[r2SCAN meta-GGA] Ti2MnFeRuCu (P4/nmm): maximum magnetic moment on an individual atom = 3.55 μ_B, spontaneous magnetization = 0.00 T, absolute value of the spin polarization at EF = 0.00 %, energy of the lowest non-ferromagnetic order relative to the ferromagnetic state = -102 meV per magnetic atom
[r2SCAN+U] CrRe2O2F7 (C2/c) (remark: the magnetic order is undecided): maximum magnetic moment on an individual atom = 2.49 μ_B, spontaneous magnetization = 0.00 T, energy of the lowest non-ferromagnetic order relative to the ferromagnetic state = -110 meV per magnetic atom
[r2SCAN meta-GGA] double perovskite Ca2CrOsO6: maximum magnetic moment on an individual atom = 2.23 μ_B, spontaneous magnetization = 0.00 T, energy of the lowest non-ferromagnetic order relative to the ferromagnetic state = -177 meV per magnetic atom
[r2SCAN+rVV10] copper nickel selenide (CuNi4Se5) (Cmcm): maximum magnetic moment on an individual atom = 1.03 μ_B, spontaneous magnetization = 0.00 T, absolute value of the spin polarization at EF = 0.00 %
[r2SCAN+U] barium manganese chromium oxide (BaMnCrO6) (P-1) (remark: the magnetic order is undecided): maximum magnetic moment on an individual atom = 2.70 μ_B, spontaneous magnetization = 0.27 T, energy of the lowest non-ferromagnetic order relative to the ferromagnetic state = 0.0 meV per magnetic atom
[r2SCAN+rVV10] Ti2AuZnSb3 (C2) (remark: the magnetic order is undecided): maximum magnetic moment on an individual atom = 0.45 μ_B, spontaneous magnetization = 0.02 T, absolute value of the spin polarization at EF = 13 %, energy of the lowest non-ferromagnetic order relative to the ferromagnetic state = 1 meV per magnetic atom
[r2SCAN meta-GGA] Co2N (Pn-3m): maximum magnetic moment on an individual atom = 1.68 μ_B, spontaneous magnetization = 0.00 T, absolute value of the spin polarization at EF = 0.00 %, energy of the lowest non-ferromagnetic order relative to the ferromagnetic state = -58 meV per magnetic atom
[r2SCAN meta-GGA] Cr-Mn-In compound Cr3Mn3In2 (P-4m2): maximum magnetic moment on an individual atom = 3.93 μ_B, spontaneous magnetization = 0.71 T, absolute value of the spin polarization at EF = 2 %, energy of the lowest non-ferromagnetic order relative to the ferromagnetic state = -456 meV per magnetic atom